{"compound": "Li3N", "space_group": "P6/mmm", "measured": "formation enthalpy = -165 kJ/mol (298 K)", "method": "DFT-PBE", "remark": "doubtful: it includes the strain energy of another functional's geometry", "E_form [eV/atom]": -0.35}
{"compound": "GeBiSbTe4", "space_group": "R3m, #160", "system": "ultrathin sheet, 1L", "method": "DFT (LDA)", "energy of cleavage [J m-2]": 0.41}
{"compound": "ordered Sn0.5Ge0.5", "space_group": "I-4m2, #119", "system": "ε_biaxial = +1.5%, strain plane (001)", "method": "DFT-PBEsol", "a [Å]": 4.385, "length of lattice vector c [Å]": 6.031}
{"compound": "RbNa3H4", "space_group": "Pm-3m", "method": "DFT-PBE", "largest normal-mode wavenumber at the simulation cell's Brillouin-zone center [1/cm]": 933.3}
{"compound": "Al3Ga5Te4Se2S2", "system": "sheet", "method": "SevenNet-l3i5 (machine-learned potential)", "mixing enthalpy ΔH_mix with respect to Ga4Te2SeS and Al4Te2SeS in the same 2D structure [meV atom⁻¹]": -10.85}
{"compound": "AlIr", "space_group": "R-3m, #166", "system": "neutral point defect Al_Ir, 32-atom cell, Al-rich growth conditions", "method": "DFT-r2SCAN", "E_form [eV]": -0.53}
{"compound": "Mg2Ti3SnO10", "space_group": "Cm, #8", "method": "rigid-ion Morse (force field)", "bulk modulus K [GPa]": 160}
{"compound": "CdZn2SeTe2(11-20)", "space_group": "P3m1, #156", "system": "8.5 Å thick layer", "method": "DFT-HSE06", "IP [eV]": 5.90}